## Hg2Cd2S3Se in P3m1
r2SCAN meta-GGA results
remark: doubtful: it includes the strain energy of another functional's geometry
formation energy from the elements: -0.49 eV atom⁻¹

## MoReTe4, sheet
DFT-LDA results
workfunction: 4.67 eV

## Si2GeSn in P3m1, -3% biaxial strain in the (0001) plane
r2SCAN meta-GGA results
a: 3.909 Å
c-axis lattice parameter: 13.88 Å
theoretical density: 4.474 g/cm³
average nearest-neighbor distance: 2.433 Å
minimum first-shell distance around Sn: 2.578 Å
largest Sn–ligand distance in the first coordination shell: 2.728 Å

## Pd5CoGe3 in Amm2
DFT (PBEsol) results
atomic volume: 14.3 A^3/atom

## TiGeSi in Fdd2
r2SCAN meta-GGA results
atomic volume: 14.9 A^3/atom

## hcp magnesium in P63/mmc, +1.5% uniaxial strain along [11-20]
DFT (PBEsol) results
density of states within about 0.2 eV of the Fermi energy: 0.422 states/eV per atom
σ (uniaxial, tension positive): -0.153 GPa

## δ-tungsten carbide
MACE-MPA-0 (machine-learned potential) results
bulk elastic modulus: 496 GPa
experiment: bulk modulus = 421 GPa

## SrPbSn2O6 in I-42m, -1% uniaxial strain along [001]
DFT (PBE) results
E_strain: 0.834 meV per atom
σ (uniaxial, tension positive): -2.016 GPa